formula & symmetry & theory & width of the hyperbolic energy window [eV] & chroma in the L*a*b* color space & color coordinate L* & CIELAB a* & b* color value (+ yellow, − blue) & smallest principal value of ħω_p [eV] \\
\hline
MnFeAl & P4/nmm & r²SCAN+rVV10 & 0.00 & 5 & 79 & 1 & 5 & 2.52 \\
HgCd₄ & I4/mmm, No. 139 & r²SCAN & 0.00 & 2 & 94 & -1 & -2 & 7.56 \\
Ta₆Nb₃Te₂S₃ & P2₁/m, No. 11 & r²SCAN+rVV10 & 0.00 & 3 & 77 & 1 & 2.7 & 1.54 \\
Sc2Si & Pnma & r²SCAN & 0.00 & 4 & 77 & -3 & 3 & 1.04 \\
BiSc₆Se₅ & C2/m, No. 12 & r²SCAN & 0.00 & 10 & 56.5 & 1 & -10 & 2.79 \\
La₄Cu₃Bi₈ & P4̄m2, No. 115 & r²SCAN & 0.00 & 4 & 73.6 & 1 & -4 & 1.26 \\
AuCu3-type ThSn₃ & - & r²SCAN+rVV10 & 0.00 & 2 & 85 & -1 & 2 & 7.44 \\
Ti₂InC MAX phase & - & r²SCAN & 0.00 & 5 & 77 & -1 & 5 & 1.83 \\
NiZnSb & F4̄3m, No. 216 & r²SCAN & 0.00 & 17 & 71 & 3 & -17 & 6.77 \\
PaSc₂Fe & Cmcm, No. 63 & r²SCAN & 0.00 & 1 & 78.5 & -1 & 1 & 1.92 \\
La₄ON₂ & R3̄m, No. 166 & r²SCAN & 0.00 & 38 & 63 & 18 & 34 & 2.74 \\
Dy3Rh7Si4 & C2/m & r²SCAN & 0.00 & 1 & 79 & 1 & 1 & 1.94 \\
Ti₁₀HgPbSb₄ & I422, No. 97 & r²SCAN & 0.00 & 2 & 71.6 & 1 & 2 & 1.16 \\
Th₂PtAs₂ & P6₃/mmc, No. 194 & r²SCAN & 0.00 & 3 & 68 & 2 & 3 & 1.85 \\
Ti₃Mo₂Si₃ & Amm2, No. 38 & r²SCAN & 0.00 & 2 & 78 & 1 & 2 & 1.62 \\
ScZr₂In & I4/mmm, No. 139 & r²SCAN & 0.00 & 4 & 79.8 & 4 & 1 & 2.19 \\
Co₃Ni₁₃ & Im3̄m, No. 229 & r²SCAN+rVV10 & 0.00 & 3 & 85 & 1 & -2 & 6.44 \\
L21 Ni₂HfAl & - & r²SCAN & 0.00 & 11 & 71 & -9 & 6 & 4.77 \\
TaGe & Pnma, No. 62 & r²SCAN & 0.00 & 2 & 77 & -1 & 1 & 3.86 \\
Y2GeAs & R-3m & r²SCAN+rVV10 & 0.00 & 7 & 64 & 6 & 3 & 2.61 \\
Au₃TiTe₄ & P4̄3m, No. 215 & r²SCAN & 0.00 & 16.9 & 68 & 6 & 16 & 2.56 \\
Y₂AgAl₃ & R3̄m, No. 166 & r²SCAN & 0.00 & 4 & 77 & 2 & 3 & 4.39 \\
SrPd₆P₂ & Pa3̄, No. 205 & r²SCAN & 0.00 & 1 & 73 & 0.00 & 1 & 1.97 \\
Ta3Mo & Immm & r²SCAN & 0.00 & 2 & 76.8 & 2 & 0.0 & 5.36 \\